Calculated properties

crystal, space group, method, remark, formation energy from the elements [eV atom⁻¹]
IrCuAl, Imma, DFT-PBEsol, -, -0.19
Pb₃SnZn₂Te₆, P3m1, OFR2, doubtful: it includes the strain energy of another functional's geometry, -0.31
WPt₅, Amm2, vdW-DF3-opt2, doubtful: it includes the strain energy of another functional's geometry, -0.15
Li₂CaAsP, Cm, DFT-HSE06, doubtful: it includes the strain energy of another functional's geometry, -0.90
CaCoAuSi₂, I4̄m2, DFT-HSE06, -, -0.49
AuPd₄In, Cmmm, DFT-HSE06, doubtful: it relaxed to a cell whose proportions differ from the given one's by over 8%, -0.44
RbCrS₂, C2/c, DFT-r2SCAN, -, -1.11
TaMoCo₂, P2₁/m, DFT-r2SCAN, -, 0.05